First-principles data

crystal; symmetry; system; experiment; functional; remark; result
monoclinic YS₂; C2/m; (010) face, 4.3 Å film; -; r²SCAN; -; ionization energy 5.6 eV
trigonal SrSn₂Ge₂; P3̄m1; -; -; PET-MAD-S 1.6 (machine-learned potential); without LO-TO splitting; ω_max(Γ) 184 cm-1
tetragonal Li₂PbGeSe₄; I4̄2m; (100) face, 3.4 Å film; -; WC; doubtful: it includes the strain energy of another functional's geometry; surface energy 0.4 J m-2
YSc2RhAl3Si2; Amm2; neutral Rh vacancy, 36-atom cell; -; HISS; -; density of states within about 0.4 eV of the Fermi energy 0.289 states/eV per atom
Co2AlSi2; P-3m1; -; -; GGA-PBEsol; -; density of states within about 0.2 eV of the Fermi energy 0.293 states/eV per atom
Pt2Cu13; P-1; (100) surface, 10.6 Å film; -; HSE; -; WF 4.4 eV
cubic RuSe₂; Pa3̄; -; optical gap 1.0 eV (300 K, direct); r²SCAN; -; computed band gap 0.5 eV
tetragonal ordered Sn₀.₅Ge₀.₅O₂; I4₁md; -; -; r2SCAN+D3(BJ); -; heat of formation -1.8 eV/atom
tetragonal Ti₂Pt; I4/mmm; (100) face, 7.8 Å film; -; r²SCAN; -; surface energy 2.4 J m-2
Ru4Pt3; I4/mmm; (110) surface, 3.8 Å film; -; HSE; -; computed band gap 0.0 eV
rhombohedral ZnIn₂GeO₆; R3; neutral He interstitial defect (Heᵢ), 40-atom cell; -; GGA-PBEsol; -; "computed maximum gap around the Fermi energy 1.532 eV; computed energy gap between occupied and unoccupied states 1.532 eV"
tetragonal Hf₃Ge₂; P4/mbm; Cd substituting for Hf (CdHf) (4-fold site), 1 in 18; -; BEEF-vdW; -; density of states within about 0.4 eV of the Fermi energy 0.554 states/eV per atom